Simulation summary

Q: What does r2SCAN give for La2Pd4GaP3 (P-4m2)?
A: The wavelength (dip in reflectance) is 550 nm and the reflectance (dip in reflectance) is 38 %.

Q: What does r2SCAN give for Ba2MgPt2 (Immm)?
A: The wavelength (dip in reflectance) is 490 nm and the reflectance (dip in reflectance) is 36 %.

Task: estimate the r2SCAN result for Mg3Sb (Pm-3m).
Answer: wavelength (dip in reflectance) 560 nm and reflectance (dip in reflectance) 44 %

Task: estimate the r2SCAN result for Sc2Pd2Sn (R-3m).
Answer: wavelength (dip in reflectance) 470 nm and reflectance (dip in reflectance) 47 %

Task: estimate the r2SCAN result for Ca2Zn2Ge3 (Cmcm).
Answer: wavelength (dip in reflectance) 620 nm and reflectance (dip in reflectance) 49 %

Q: What does r2SCAN+rVV10 give for K2Cu2Te5 (Cmcm)?
A: The wavelength (dip in reflectance) is 390 nm and the reflectance (dip in reflectance) is 26 %.

Task: estimate the r2SCAN result for Mg3PdSn (Pmma).
Answer: wavelength (dip in reflectance) 740 nm and reflectance (dip in reflectance) 66 %

Task: estimate the r2SCAN result for ScWB4 (Immm).
Answer: wavelength (dip in reflectance) 660 nm and reflectance (dip in reflectance) 48 %

Task: estimate the r2SCAN result for Ca3LaAu4 (Im-3m).
Answer: wavelength (dip in reflectance) 480 nm and reflectance (dip in reflectance) 24 %

Task: estimate the r2SCAN result for LaRhZn (Pnma).
Answer: wavelength (dip in reflectance) 670 nm and reflectance (dip in reflectance) 51 %

Q: What does r2SCAN give for NbV3Mo2 (P4/mmm)?
A: The wavelength (dip in reflectance) is 410 nm and the reflectance (dip in reflectance) is 55 %.

Q: What does r2SCAN give for Nb6InSn (Amm2)?
A: The wavelength (dip in reflectance) is 470 nm and the reflectance (dip in reflectance) is 50 %.

Task: estimate the r2SCAN result for Sc2Rh2Zn15 (R-3m).
Answer: wavelength (dip in reflectance) 480 nm and reflectance (dip in reflectance) 50 %

Q: What does r2SCAN give for Y2PdSi3 (P6/mmm)?
A: The wavelength (dip in reflectance) is 400 nm and the reflectance (dip in reflectance) is 41 %.

Task: estimate the r2SCAN result for Sr3Cu2O7 (I4/mmm).
Answer: wavelength (dip in reflectance) 480 nm and reflectance (dip in reflectance) 37 %

Task: estimate the r2SCAN result for TmNi2B2C (I4/mmm).
Answer: wavelength (dip in reflectance) 490 nm and reflectance (dip in reflectance) 47 %

Q: What does r2SCAN give for Sc2HfRh3Si3 (Amm2)?
A: The wavelength (dip in reflectance) is 490 nm and the reflectance (dip in reflectance) is 45 %.

Q: What does r2SCAN give for Zr2CuAs (Amm2)?
A: The wavelength (dip in reflectance) is 700 nm and the reflectance (dip in reflectance) is 42 %.

Task: estimate the r2SCAN result for Ba2SrPd2 (P4/mbm).
Answer: wavelength (dip in reflectance) 390 nm and reflectance (dip in reflectance) 39 %

Q: What does r2SCAN give for VCr2Mn (I4/mmm)?
A: The wavelength (dip in reflectance) is 400 nm and the reflectance (dip in reflectance) is 51 %.

Task: estimate the r2SCAN result for Sc6Ru5Pt (Cmmm).
Answer: wavelength (dip in reflectance) 450 nm and reflectance (dip in reflectance) 38 %

Q: What does r2SCAN give for CaY4Rh5 (P4/mmm)?
A: The wavelength (dip in reflectance) is 450 nm and the reflectance (dip in reflectance) is 33 %.

Task: estimate the r2SCAN result for InTaSe2 (P-6m2).
Answer: wavelength (dip in reflectance) 480 nm and reflectance (dip in reflectance) 31 %

Q: What does r2SCAN give for CaNiGe2Si (I4mm)?
A: The wavelength (dip in reflectance) is 600 nm and the reflectance (dip in reflectance) is 50 %.